At the DFT (LDA) level, AgSn (Pm-3m) (remark: doubtful: it includes the strain energy of another functional's geometry) shows a structural energy difference relative to the P3m1 form of 8.65 meV/atom.
At the DFT-PBE level, SnGeO4 (I-4m2) (+1.2% uniaxial strain along [001]) shows a lowest q = 0 optical phonon frequency ν_opt (minus sign if imaginary) of 134.4 cm-1.